We ran DFT-r2SCAN on RbLiHfF$_{6}$ (P$\bar{3}$1c) and found that its elastic constant C$_{11}$ is 49.9 GPa, its elastic constant C$_{12}$ is 22.4 GPa, its elastic constant C$_{13}$ is 17.2 GPa, its elastic constant C$_{33}$ is 36.1 GPa, its elastic constant C$_{44}$ is 13.5 GPa and its elastic constant C$_{15}$ is 6.3 GPa.
When Au5Ga2Bi2 (P-1) is calculated with DFT-r2SCAN, the average Au Bader charge is -0.51 e, the average Ga Bader charge is 0.72 e and the average Bi Bader charge is 0.57 e.
We ran DFT-r2SCAN on YbNi4As2 (P42/mnm) and found that its interband part of Im ε(ω) at a photon energy of 0.5 eV is 105, its interband part of Im ε(ω) at a photon energy of 0.75 eV is 51, its interband part of Im ε(ω) at a photon energy of 1 eV is 31, its interband part of Im ε(ω) at a photon energy of 1.25 eV is 24, its interband part of Im ε(ω) at a photon energy of 1.5 eV is 17 and its interband part of Im ε(ω) at a photon energy of 2 eV is 15.
We ran DFT-r2SCAN on LaMg$_{2}$Au$_{2}$Ge$_{2}$ (R$\bar{3}$m) and found that its ρλ along the worst axis is 27.2 ×10⁻¹⁶ Ω m².
When Pt$_{9}$AuSn$_{2}$ (P4/mmm) is calculated with DFT-r2SCAN, the optical absorption per unit volume of a small spherical particle in water between 400 and 700 nm is 13 μm²/μm³ and the optical absorption per unit volume of a small spherical particle in water between 700 and 1350 nm is 3.4 μm²/μm³.
We ran DFT-r2SCAN on La$_{2}$Pt$_{4}$Zn$_{3}$Sn (P$\bar{4}$m2) and found that its lanthanum electric field gradient (V$_{zz}$) is 4.01 ×10²¹ V/m², its η$_{Q}$(La) is 0.39, its La quadrupolar coupling magnitude is 20.0 MHz, its highest La NQR frequency is 4.22 MHz, its tin electric field gradient (V$_{zz}$) is -4.77 ×10²¹ V/m² and its η$_{Q}$(Sn) is 0.00.
When W$_{3}$MoSe$_{4}$S$_{4}$ (P$\bar{6}$m2) is calculated with r2SCAN+rVV10, the average Bader volume of W is 13.3 Å³, the average Bader volume of Mo is 13.4 Å³, the average Bader volume of Se is 23.2 Å³ and the average Bader volume of S is 21.4 Å³.
We ran DFT-r2SCAN on YNb$_{2}$Co$_{9}$ (R$\bar{3}$m) and found that its ρ is 8.41 g/cm^3.
When YSc$_{3}$Al$_{8}$ (R3m) is calculated with DFT-r2SCAN, the E$_{form}$ is -0.54 eV atom⁻¹.
When Cr$_{4}$OF$_{11}$ (P2) is calculated with r2SCAN+U, the magnetization is 0.70 T.
We ran r2SCAN+rVV10 on Rb$_{2}$Pd$_{2}$NpTe$_{4}$ (C2/m) and found that its computed E$_{gap}$ with SO coupling is 0.00 eV.
We ran r2SCAN+U+rVV10 on Co$_{2}$(TeO$_{3}$)Cl$_{2}$ (P2$_{1}$/m) and found that its elastic constant C$_{11}$ is 119 GPa, its elastic constant C$_{12}$ is 38.9 GPa, its elastic constant C$_{13}$ is 45.8 GPa, its elastic constant C$_{22}$ is 135 GPa, its elastic constant C$_{23}$ is 26.9 GPa and its elastic constant C$_{33}$ is 56.9 GPa.
When Na$_{5}$LiCo$_{2}$(CO$_{3}$)$_{2}$(PO$_{4}$)$_{2}$ (P1) is calculated with r2SCAN+U, the computed bandgap is 3.60 eV.
When Pt$_{2}$Ge$_{3}$ (Pnma) is calculated with DFT-r2SCAN, the elastic constant C$_{11}$ is 229 GPa, the elastic constant C$_{12}$ is 103 GPa, the elastic constant C$_{13}$ is 103 GPa, the elastic constant C$_{22}$ is 147 GPa, the elastic constant C$_{23}$ is 104 GPa and the elastic constant C$_{33}$ is 257 GPa.
We ran DFT-r2SCAN on LaSc$_{3}$S$_{6}$ (P2$_{1}$/m) and found that its m$_{h}$* at 5° from [10$\bar{1}$] is 0.32 mₑ, its m$_{h}$* along b is 0.92 mₑ and its m$_{h}$* at 6° from [101] is 1.4 mₑ.
When CaNiAl$_{4}$ (Pmma) is calculated with DFT-r2SCAN, the average Ca Bader charge is 1.29 e, the average Ni Bader charge is -4.05 e and the average Al Bader charge is 0.69 e.
When Rb$_{4}$Ce$_{3}$BiS$_{8}$ (R$\bar{3}$m) is calculated with r2SCAN+rVV10 shifted to the HSE06 gap, the long-wavelength index of refraction is 2.07, the optical dielectric constant is 4.30, the optical constant n at 589 nm is 2.13, the optical birefringence (λ → ∞) is 0.110, the Δn(589 nm) is 0.126 and the Abbe value is 25.
We ran DFT-HSE06 on K$_{2}$La(NO$_{3}$)$_{5}$·2H$_{2}$O (Fdd2) and found that its computed bandgap is 5.62 eV.
When Ba$_{3}$TbInS$_{6}$ (R$\bar{3}$c) is calculated with r2SCAN+rVV10 shifted to the HSE06 gap (remark: 4f levels left out), the energy at which direct absorption first reaches 1 per micrometre is 3.66 eV, the computed offset of the absorption onset above the band gap is 0.20 eV, the energy at which direct absorption first reaches 10 per micrometre is 3.79 eV, the coefficient of direct absorption for 589 nm light is 0.00 per μm and the ideal solar cell efficiency for a 0.5 μm thick absorber with direct absorption only is 0.7 %.
We ran DFT-r2SCAN on LiLa2ThS5 (Cmc21) and found that its partial DOS of La 5d states at E$_{F}$ per eV and La atom is 0.35, its partial DOS of La 4f states at E$_{F}$ per eV and La atom is 0.11, its partial DOS of Th 6d states at E$_{F}$ per eV and Th atom is 0.32, its partial DOS of Th 5f states at E$_{F}$ per eV and Th atom is 0.22 and its partial DOS of S 3p states at E$_{F}$ per eV and S atom is 0.024.
When W2Cr3Ge (R-3m) is calculated with DFT-r2SCAN, the total spin mag. moment incl. SO coupling is 0.08 μB per formula unit.
We ran r2SCAN+rVV10 on RbOH·3H$_{2}$O (P2$_{1}$/c) and found that its rubidium 4p occupation number per atom is 6.0, its DOS-weighted average of E − E$_{VBM}$ over occupied Rb 4p states is -8.61 eV, its oxygen 2p occupation number per atom is 5.1, its DOS-weighted average of E − E$_{VBM}$ over occupied O 2p states is -2.56 eV, its hydrogen 1s occupation number per atom is 0.4 and its DOS-weighted average of E − E$_{VBM}$ over occupied H 1s states is -5.87 eV.
We ran DFT-r2SCAN on Sc$_{4}$Ag$_{2}$ZnIn (R$\bar{3}$m) and found that its η$_{Q}$(In) is 0.00, its In quadrupolar coupling magnitude is 13.1 MHz and its highest In NQR frequency is 2.18 MHz.
When Ca$_{2}$Pt$_{3}$InSi$_{4}$ (P$\bar{4}$m2) is calculated with DFT-r2SCAN, the reflectance at a wavelength of 450 nm is 36 %, the reflectance at a wavelength of 550 nm is 46 %, the reflectance at a wavelength of 633 nm is 56 % and the reflectance at a wavelength of 650 nm is 58 %.
When WGe2 (Pnma) is calculated with DFT-r2SCAN, the mean imaginary dielectric constant ε₂ due to interband transitions at wavelengths of 800 to 2500 nm is 8.4.
When Rb$_{2}$PbBr$_{3}$Cl (Immm) is calculated with r2SCAN+rVV10, the rubidium 4p occupation number per atom is 6.0, the DOS-weighted average of E − E$_{VBM}$ over occupied Rb 4p states is -10.65 eV, the lead 6s occupation number per atom is 1.9, the DOS-weighted average of E − E$_{VBM}$ over occupied Pb 6s states is -6.70 eV, the lead 6p occupation number per atom is 1.4 and the bromine 4p occupation number per atom is 5.6.
When Cu$_{2}$Pd$_{3}$O$_{8}$ (C2/m) is calculated with r2SCAN shifted to the HSE06 gap, the long-wavelength index of refraction is 2.91, the optical dielectric constant is 8.49, the optical constant n at 589 nm is 3.32, the optical birefringence (λ → ∞) is 0.235, the Δn(589 nm) is 0.371 and the energy at which direct absorption first reaches 1 per micrometre is 2.36 eV.
We ran DFT-r2SCAN on La$_{3}$Y$_{13}$O$_{24}$ (P1) and found that its average La Bader charge is 2.09 e, its average Y Bader charge is 2.21 e and its average O Bader charge is -1.46 e.
When CsC$_{2}$AsH$_{6}$Se$_{2}$ (C2/c) is calculated with DFT-r2SCAN, the cesium electric field gradient (V$_{zz}$) is 1.96 ×10²¹ V/m², the η$_{Q}$(Cs) is 0.97, the Cs quadrupolar coupling magnitude is 0.162 MHz, the highest Cs NQR frequency is 0.031 MHz, the carbon electric field gradient (V$_{zz}$) is 1.56 ×10²¹ V/m² and the η$_{Q}$(C) is 0.15.
When C28H18Cl6Cu2N2O16 (P-1) is calculated with r2SCAN+rVV10, the H–O nearest-neighbor distance is 0.97 Å, the N–H nearest-neighbor distance is 1.04 Å, the H–C nearest-neighbor distance is 1.08 Å, the C–O nearest-neighbor distance is 1.23 Å, the NN C–C separation is 1.37 Å and the C–Cl nearest-neighbor distance is 1.72 Å.
We ran r2SCAN+U on V$_{4}$O$_{7}$ (P$\bar{1}$) and found that its electron effective mass m$_{e}$* at 14° from c is 1.8 mₑ, its electron effective mass m$_{e}$* at 20° from a is 2.8 mₑ and its electron effective mass at 23° from the normal to the ac plane is 18 mₑ.
We ran DFT-r2SCAN on MnPdAuAl (F-43m) and found that its Fermi-level DOS including spin-orbit effects is 0.36 per eV per atom.